| Compound | Case | Functional | Remark | Impurity segregation energy at its preferred segregation site, relative to its preferred site in bulk copper (negative if bound) [eV] |
|---|---|---|---|---|
| N at the Σ5 (310)[001] symmetric tilt grain boundary of Cu (fcc) | 1.24 solute atoms/nm² | DFT (PBEsol) | the same calculation in r2SCAN missed its lab check | -0.88 |